[r2SCAN+rVV10] tetragonal Ga2HfMg2Rh2Zr (P-4m2, tetragonal), P-4m2 ordered phase, 100% dissimilar pairs: density of states N(E) averaged over approximately EF ± 0.4 eV = 0.422 states/eV per atom
[MGGAC] tetragonal AgIn4Ta5 (P4/mmm, tetragonal): density of states N(E) averaged over approximately EF ± 0.2 eV = 0.542 states/eV per atom
[MS-B86bl] trigonal BaO6OsSb (P312, trigonal): largest local magnetic moment (spin contribution) = 2.061 μ_B, median of the optical transition energies = 7.118 eV
[PET-MAD-S 1.6+D3(BJ) (machine-learned potential)] trigonal HgS3TeZn3 (P3m1, trigonal): K0 = 63 GPa
[MACE-MPA-0+D3(BJ) (machine-learned potential)] tetragonal O5Sc2Sr2 (P4/mmm, tetragonal), under biaxial strain of -2.25% in the (100) plane: V/N = 14.2 Å^3/atom
[r2SCAN] rhombohedral AgAu (R-3m, rhombohedral): aggregate compressional wave velocity VP = 3.371 km/s, transverse elastic wave velocity in the polycrystal = 1.353 km/s, Debye temperature from elastic wave velocities = 176.2 K
[r2SCAN] rhombohedral PdPt2Si4 (R-3m, rhombohedral), using the PdNi2Si4 cell parameters: density of states N(E) averaged over approximately EF ± 0.2 eV = 0.245 states/eV per atom
[HSE06] CdCr2TiO6 (R3): largest local magnetic moment (spin contribution) = 2.633 μ_B
[r2SCAN] tetragonal As2CdRb2Sr (P-4m2, tetragonal): formation energy = -0.78 eV/atom
[PET-OMat-S (machine-learned potential)] tetragonal BO4W (I-4, tetragonal) (remark: doubtful: it relaxed to a cell whose proportions differ from the given one's by over 8%): V/N = 15.7 Å^3/atom
[HSE06+D3] rhombohedral N9Sb (R-3, rhombohedral): V/N = 15.1 Å^3/atom
[SevenNet-0 (machine-learned potential)] hexagonal CuLa3S7Sn (P6_3, hexagonal): Hill shear modulus = 20.21 GPa, Young's modulus E in the Hill approximation = 53.22 GPa, C11 = 82.29 GPa, C12 = 32.71 GPa, C13 = 39.09 GPa, C33 = 55.06 GPa